Calculated properties

a-ZrO$_{2}$-coated a-Al$_{2}$O$_{3}$, O atom (bonded to 3 Zr at 2.12 to 2.21 Å; 1.9 Å from the defect's centre; 3.3 Å into the amorphous ZrO2 from the interface) at an O vacancy (charge 0; 4.2 Å into the amorphous ZrO2 from the interface) in a stack by r²SCAN ΔSCF on HSE06 geometries (remark: atoms' shifts narrowly missed their lab check; one small model of the interface; includes a wider rearrangement of the stack) => core-level shift (CLS) of O 1s from its mean binding energy inside the pristine (defect-free) amorphous ZrO$_{2}$ -0.62 eV